Computed values

[r²SCAN+rVV10] BaLa2Ni2O7 (space group I4/mmm): volume per atom = 12.6 A^3/atom
[r²SCAN] NaNiSn (space group Pnma): net spin moment = 0.00 μ_B/atom
[r²SCAN] ScAg2Ga (space group Fm-3m): rigidity modulus = 20 GPa, tensile modulus = 55 GPa
[PBE] MgV11H8 (space group P4/mmm): net spin moment = 0.00 μ_B/atom
[r²SCAN] Li3GdRh5B (space group P2/m): formation energy from the elements = -0.29 eV atom⁻¹
[r²SCAN] LaMnAsO6 (space group P312): rigidity modulus = 67 GPa, tensile modulus = 178 GPa
[r²SCAN+rVV10] beta-ZnP2: ρ = 3.63 g/cm^3, signed distance to the hull of all other phases (positive above) = -108 meV per atom, E_coh per atom = 3.24 eV atom⁻¹; vs experiment: density = 3.55 g/cm³ (β, monoclinic)
[r²SCAN+rVV10] Cr2S2IBr (space group Pmm2): formation energy from the elements = -0.96 eV atom⁻¹